According to r²SCAN+D3(BJ), PdZrHfS6 (space group P1) (remark: doubtful) has a conduction-band effective mass of 0.52 m0.
According to GLLB-SC, zinc telluride (space group F-43m) ([110]–[001] shear strain: +3.38%) has a conduction-band effective mass of 0.09 m0. In experiments on unstrained ZnTe (cubic, F-43m), the electron mass is 0.122 m_e.
At the DFT-PBEsol level, InScSe2O8 (space group P-3m1) shows a conduction-band effective mass of 0.60 m0.
At the rVV10 level, C9H10As2 (space group P2_1) shows a conduction-band effective mass of 2.39 m0.
At the DFT-PBEsol level, Sr3SiN3 (space group R-3) (remark: doubtful: the gap is so narrow that the bands may be inverted) shows a conduction-band effective mass of 1.91 m0.
At the DFT-PBEsol level, gallium antimonate (space group C2/m) shows a conduction-band effective mass of 0.23 m0.
At the DFT-r2SCAN level, MoTa2O8 (space group Cmm2) (P = 15 GPa) (remark: doubtful) shows a conduction-band effective mass of 0.57 m0.
At the DFT-r2SCAN level, K2TeAt6 (space group I4/m) shows a conduction-band effective mass of 0.48 m0.
At the HSE06+D3(BJ) level, C2H6Se2 (space group P2_12_12_1) (remark: doubtful) shows a conduction-band effective mass of 1.26 m0.
According to DFT-HSE06, TaIrO4 (space group P2/c) has a conduction-band effective mass of 0.66 m0.
According to mBEEF, C4H6N2Te3 (space group P2_1/c) has a conduction-band effective mass of 3.05 m0.
According to DFT-PBEsol, CuBiBaS3 (space group Cmcm) (remark: doubtful) has a conduction-band effective mass of 0.39 m0.
At the DFT-r2SCAN level, HfSc2SrO6 (space group P4/mmm) shows a conduction-band effective mass of 0.70 m0.
At the DFT-PBEsol level, aluminum tetraoxycarbide (space group Cmc2_1) shows a conduction-band effective mass of 0.38 m0.
At the LAK level, tritin tetroxide (space group P2_1/c) (uniaxially strained by +1.5% along [001]) shows a conduction-band effective mass of 0.54 m0.
At the DFT-PBEsol level, Cd5Mg3S8 (space group R3m) shows a conduction-band effective mass of 0.17 m0.